Computed values

With a collision-limit estimate on ωB97M-V//PBE0-D3(BJ), we obtain for the gas-phase reaction Mg(OH)2 → Mg(OH) + OH (remark: not checked against measurements) a log10 k_∞ (s⁻¹), upper bound, 200 °C of -33.3, a log10 k_∞ (s⁻¹), upper bound, 300 °C of -24.5 and a log10 k_∞ (s⁻¹), upper bound, 400 °C of -18.4.